Compound  Symmetry  Functional  Remark  Heat of formation [eV per atom]
GeTiO3  Amm2  MS2  doubtful: it includes the strain energy of another functional's geometry  -2.21
ordered ZrPtS0.5Se3.5  P3m1  DFT (LDA)  doubtful: it includes the strain energy of another functional's geometry  -0.91
ordered PbHf0.5Ti0.5O3  P4mm  DFT-PBEsol  -  -2.54
Zr2PdNi  P4/mmm  WC  -  -0.49
RuAl2  I4/mmm  MACE-MPA-0 (machine-learned potential)  -  -0.69
GaInO3  R32  SevenNet-0 (machine-learned potential)  -  -1.68
In3B3P5As  P3m1  PET-OMAD-S (machine-learned potential)  -  0.14
Sr2HfGeO6  Fm-3m  DFT-PBEsol  -  -2.90
Zn4AlVO8  P2/m  DFT-PBE  -  -1.81
PdCuAl2  P-3m1  PET-MAD-S 1.6 (machine-learned potential)  -  -0.30
B5Al3N8  P3m1  MACE-MPA-0 (machine-learned potential)  -  -0.94
Sn4C3Ge  P-43m  DFT (LDA)  -  0.82
Sr3Sn2O7  Cmcm  MACE-MPA-0 (machine-learned potential)  -  -2.47
In2SeS  Pmn21  PET-MAD-S 1.6 (machine-learned potential)  doubtful: it relaxed to a cell whose proportions differ from the given one's by over 8%  -0.68
YAl3O6  R3  DFT (LDA)  -  -3.48
Ca2TiSnO6  Pmm2  DFT-r2SCAN  doubtful: it includes the strain energy of another functional's geometry  -2.90